sulvanite-type NbCu₃Te₄ / DFT-HSE06 (remark: doubtful: it includes the strain energy of another functional's geometry) / E_f -0.41 eV/atom
Sr₂SnTe₃ in P-3m1 / SCAN (remark: doubtful: it includes the strain energy of another functional's geometry) / E_f -1.33 eV/atom
Sc3BiN in Pm-3m / rev-vdW-DF2 / E_f -1.12 eV/atom
Y₂TaP₃O in Immm / SevenNet-0 (machine-learned potential) / E_f -1.41 eV/atom
NbTaGe in I4/mmm / DFT (LDA) (remark: doubtful: it includes the strain energy of another functional's geometry) / E_f -0.35 eV/atom
LiSb₃O₄Br₂ in Amm2 / SevenNet-l3i5+D3(BJ) (machine-learned potential) / E_f -1.44 eV/atom
CuGa₂Te₄ in P-42m / DFT-r2SCAN / E_f -0.30 eV/atom
TiPt7 in P-6m2 / MS-B86bl / E_f -0.42 eV/atom
LiLaPt₂Al₂ in P-3m1 / DFT (LDA) (remark: doubtful: it includes the strain energy of another functional's geometry) / E_f -0.93 eV/atom
Ba₃PtPd₈ in R-3m / PET-OMAD-S (machine-learned potential) / E_f -0.46 eV/atom
HfTa₄MoSi₄ in P4/m / TPSS (remark: doubtful: it includes the strain energy of another functional's geometry) / E_f -0.59 eV/atom
W₆InSn in Pm-3 / r2SCAN+rVV10 (remark: doubtful: it includes the strain energy of another functional's geometry) / E_f 0.37 eV/atom
Ti₄InC₂O in P-6m2 / r2SCAN+rVV10 / E_f -1.42 eV/atom
YAuTe₂ in R-3m / PET-MAD-S 1.6 (machine-learned potential) / E_f -0.88 eV/atom
Ti₂CrRuN₄ in P3m1 / SevenNet-0 (machine-learned potential) / E_f -0.72 eV/atom
LiSc₄Co₂ in R-3m / DFT-PBEsol / E_f -0.14 eV/atom